Simulation summary

| crystal | theory | shortest O–Rh bond length between adsorbate and surface [Å] | shortest C–Rh bond length between adsorbate and surface [Å] | O-C bond length of the adsorbed species [Å] | length of the longest C-C bond within the adsorbed species [Å] |
|---|---|---|---|---|---|
| cyclo[C(O)CCHCH2CCHCHCH2] adsorbed on Rh(211) | rev-vdW-DF2 | 2.09 | 1.97 | 1.34 | 1.54 |